[r²SCAN+rVV10//rev-vdW-DF2] the reaction HCl* → Cl* + H* on Ni/Si-terminated NiSi(111) precovered with 6.9 Cl per nm², 1.16 nm² cell (remark: the same calculation in rev-vdW-DF2 missed its lab check on clean surfaces' barriers; the layer rearranges into a higher form than its reference, and a lower one may exist): reverse barrier referenced to the products adsorbed separately = 1.24 eV